Simulation summary

| compound | space group | system | observed | method | remark | electron affinity (EA) [eV] |
|---|---|---|---|---|---|---|
| (0001) rhombohedral GaInO3 surface | R-3 | 4.7 Å thin film | - | PBE | - | 3.96 |
| (110) tetragonal SnSe2 surface | I-42d | 10.2 Å thin film | SnSe2 (P-3m1): electron affinity 5.18 eV (n-type) | PBE+D3 | - | 4.75 |
| B3BiAsSb | P3m1 | (11-20) surface, 7.3 Å film | - | HSE06 | - | 4.13 |
| orthorhombic InBr | Cmcm | free-standing 2D crystal, 2L | - | SCAN | - | 2.93 |
| (010) cotunnite-type BaI2 surface | - | 5.4 Å thin film | - | optB88-vdW | - | 2.53 |
| (010) orthorhombic BeZn2S2Te surface | Imm2 | 5.9 Å thin film | - | PBEsol | - | 3.83 |
| (110) zinc-blende GaP surface | F-43m | 11.7 Å thin film | electron affinity 3.45 eV (single crystal, (110) face, cleaved surface, approximate preliminary value, photoemission) | LAK | - | 3.99 |
| InGaSSe | R3m | sheet, 1 layer | - | PBE+D3(BJ) | doubtful | 3.99 |
| (11-20) wurtzite CdTe surface | P6_3mc | 9.2 Å thin film | CdTe (zinc blende, F-43m): electron affinity 4.28 eV (300 K) | LDA | - | 3.85 |
| CsKF2 | P4/mmm | (110) surface, 5.7 Å film | - | PBEsol | - | 0.81 |
| (110) cubic RbAu surface | Pm-3m | 17.8 Å thin film | - | vdW-DF-C09 | - | 2.07 |
| tetragonal InTe | I4/mcm | (101) surface, 8.3 Å film | - | rev-vdW-DF2 | - | 4.07 |
| (110) zinc-blende Sn0.5Ge0.5 surface | - | 4.3 Å thick hydrogen-passivated film | - | PBE | - | 3.41 |
| ordered HfSTe0.75Se0.25 | - | free-standing 2D crystal | - | PBE | doubtful | 4.84 |
| Sb4Se3Te3 | C2/m | (010) surface, 4.2 Å film | - | PBE | - | 3.62 |
| karrooite (MgTi2O5) | - | (001)-oriented surface, 15.2 Å thin film | - | rev-vdW-DF2 | - | 4.29 |
| (110) tetragonal ordered Sc0.75In0.25N surface | P4/mmm | 6.8 Å thin film | - | PBE | - | 2.84 |
| Cd4SSe3 | Cm | (010) surface, 4.3 Å film | - | PBE | - | 3.80 |
| monoclinic Ga3Te2Se | Cm | free-standing 2D crystal, 2L | - | PBEsol+D3(BJ) | - | 3.83 |
| SnGeO4 | Cmmm | (010) surface, 13.1 Å film | - | HSE06@PBE | - | 6.28 |
| InGaSbAs | P3m1 | (11-20) surface, 8.7 Å film | - | HSE06 | - | 3.70 |
| (001) orthorhombic TiO2 surface | Pnma | 18.0 Å thin film | TiO2 (rutile, P42/mnm): electron affinity 3.9 eV (approximate) | PBEsol | - | 3.96 |
| In2TeSe | P3m1 | sheet, 3 layers | - | LDA | doubtful | 5.07 |
| brucite MgH2O2 | P-3m1 | sheet, 5 layers | - | optB86b-vdW | - | 1.59 |